Computed values

Q: What does r2SCAN give for melt-quenched amorphous Co54Zr20Fe19B7 (remark: a learned potential made the glass)?
A: The harmonic heat capacity (500 K) is 0.392 J/(g K) and the harmonic heat capacity (600 K) is 0.396 J/(g K).

Task: estimate the r2SCAN+rVV10 result for amorphous Al70Mg24Y6 oxide (remark: a learned potential made the glass).
Answer: harmonic heat capacity (500 K) 0.965 J/(g K) and harmonic heat capacity (600 K) 1.01 J/(g K)

Q: What does r2SCAN+rVV10 give for glassy WO3-doped HfO2 (22 mol% WO3) (remark: a learned potential made the glass)?
A: The harmonic heat capacity (500 K) is 0.330 J/(g K) and the harmonic heat capacity (600 K) is 0.342 J/(g K).

Q: What does r2SCAN give for amorphous Co62P24Y8Si6 (remark: a learned potential made the glass)?
A: The harmonic heat capacity (500 K) is 0.451 J/(g K) and the harmonic heat capacity (600 K) is 0.458 J/(g K).

Q: What does r2SCAN+rVV10 give for glassy SnO2-SiO2-MgO-Ga2O3 (20.5 mol% SiO2, 19.5 mol% MgO and 2.6 mol% Ga2O3, balance SnO2) (remark: a learned potential made the glass)?
A: The harmonic heat capacity (100 K) is 0.179 J/(g K), the harmonic heat capacity (150 K) is 0.275 J/(g K), the harmonic heat capacity (200 K) is 0.352 J/(g K), the harmonic heat capacity (250 K) is 0.412 J/(g K), the harmonic heat capacity (300 K) is 0.457 J/(g K) and the harmonic heat capacity (400 K) is 0.518 J/(g K).

Q: What does r2SCAN give for melt-quenched amorphous Fe42Co34B24 (remark: a learned potential made the glass)?
A: The harmonic heat capacity (500 K) is 0.507 J/(g K) and the harmonic heat capacity (600 K) is 0.517 J/(g K).

Q: What does r2SCAN+rVV10 give for glassy Se49S29As22 (remark: a learned potential made the glass)?
A: The harmonic heat capacity (100 K) is 0.250 J/(g K), the harmonic heat capacity (150 K) is 0.303 J/(g K), the harmonic heat capacity (200 K) is 0.333 J/(g K), the harmonic heat capacity (250 K) is 0.349 J/(g K), the harmonic heat capacity (300 K) is 0.360 J/(g K) and the harmonic heat capacity (400 K) is 0.371 J/(g K).

Task: estimate the r2SCAN+rVV10 result for glassy S50Te26Sb24 (remark: a learned potential made the glass).
Answer: harmonic heat capacity (100 K) 0.214 J/(g K), harmonic heat capacity (150 K) 0.256 J/(g K), harmonic heat capacity (200 K) 0.278 J/(g K), harmonic heat capacity (250 K) 0.291 J/(g K), harmonic heat capacity (300 K) 0.298 J/(g K) and harmonic heat capacity (400 K) 0.307 J/(g K)

Task: estimate the r2SCAN result for amorphous Co84Ta16 (remark: a learned potential made the glass; some cells are partly ordered).
Answer: harmonic heat capacity (500 K) 0.309 J/(g K) and harmonic heat capacity (600 K) 0.312 J/(g K)

Q: What does r2SCAN+rVV10 give for amorphous Si58La25Al17 oxynitride with 45% N (remark: a learned potential made the glass)?
A: The harmonic heat capacity (100 K) is 0.183 J/(g K), the harmonic heat capacity (150 K) is 0.286 J/(g K), the harmonic heat capacity (200 K) is 0.374 J/(g K), the harmonic heat capacity (250 K) is 0.446 J/(g K), the harmonic heat capacity (300 K) is 0.506 J/(g K) and the harmonic heat capacity (400 K) is 0.593 J/(g K).

Task: estimate the r2SCAN+rVV10 result for glassy Zr0.8Mg0.12Sr0.08OxNy (N/(N+O) = 0.17) (remark: a learned potential made the glass).
Answer: harmonic heat capacity (500 K) 0.547 J/(g K) and harmonic heat capacity (600 K) 0.565 J/(g K)

Task: estimate the r2SCAN+rVV10 result for glassy Hf0.74Ti0.26O2 (remark: a learned potential made the glass).
Answer: harmonic heat capacity (500 K) 0.377 J/(g K) and harmonic heat capacity (600 K) 0.390 J/(g K)